Simulation summary

HSE gives Ca on Al's site next to Zr on Al's site in wurtzite AlN [P63mc] (charge -1, spin 1/2, about Cs symmetry, nucleus: N with 3 Al at 1.88 Å and 1 Zr at 2.15 Å, 2.15 Å from the atom with the most spin) a ¹⁴N principal hyperfine coupling constant (smallest in magnitude) of 2.33 MHz, an intermediate-magnitude principal value of the ¹⁴N hyperfine tensor of -3.20 MHz, a largest-magnitude principal component of the nitrogen-14 hyperfine interaction of -3.32 MHz and a core contribution to A_iso(¹⁴N) of -1.03 MHz.